- cesium plutonyl chloride (C2/m): r2SCAN+rVV10 vib. free energy (50 K) 33 meV per atom, vib. free energy (100 K) 26 meV per atom, vib. free energy (200 K) -1 meV per atom, vib. free energy (298 K) -37 meV per atom, vib. free energy (600 K) -192 meV per atom, vib. free energy (1000 K) -455 meV per atom
- BiRhO3 (Pnma): r2SCAN meta-GGA vib. free energy (50 K) 56 meV per atom, vib. free energy (100 K) 53 meV per atom, vib. free energy (200 K) 41 meV per atom, vib. free energy (298 K) 21 meV per atom, vib. free energy (600 K) -80 meV per atom, vib. free energy (1000 K) -270 meV per atom